Calculated properties

## clean, distorted cubic TaN(100) surface, C atom (bonded to H, O and 2 C; one of 4 alike) of intact adsorbed Ti(OiPr)4, coverage 0.65 × 10¹⁴ cm⁻²
PBEsol ΔSCF on r2SCAN+rVV10 geometries results
remark: not checked against measurements; the thin slab distorts; the surface is metastable, as it has a lower form; the slab is probably too thin, so it may be 0.4 eV off; the hole is probably overscreened in this small cell
core-level C 1s binding-energy shift (relative to C bonded to H, O and 2 C in gaseous Ti(OiPr)4, after adding the adsorbate-free surface's work function): -1.05 eV

## OH-terminated amorphous HfO2 (6.7 OH nm⁻²), C atom (in CH3Cl2Si; bonded to 3 H and Si) of reacted SiMeCl3 (split into CH3Cl2Si (on O) and Cl (on Hf)), coverage 0.84 × 10¹⁴ cm⁻²
PBEsol ΔSCF on r2SCAN+rVV10 geometries results
remark: not checked against measurements; one small patch, and a learned potential made the glass; other products may be lower
core-level C 1s binding-energy shift (relative to C bonded to 3 H and Si in gaseous SiMeCl3): -1.92 eV

## OH-terminated m-ZrO2(-111) (4.5 bridging OH nm⁻²), C atom (bonded to 2 H, O and C; one of 3 alike) of intact adsorbed (3-aminopropyl)triethoxysilane, coverage 0.75 × 10¹⁴ cm⁻²
HSE06 ΔSCF on r2SCAN+rVV10 geometries results
remark: not checked against measurements; a bond of the surface opens
core-level C 1s binding-energy shift (relative to C bonded to 2 H, O and C in gaseous APTES): -0.20 eV

## gaseous hydrogen cyanide (HCN), C atom (bonded to H and N), isolated molecule
all-electron r2SCAN ΔSCF on r2SCAN+rVV10 geometries results
ΔBE(C 1s) vs. gas-phase CH4 (reference C bonded to 4 H): 2.69 eV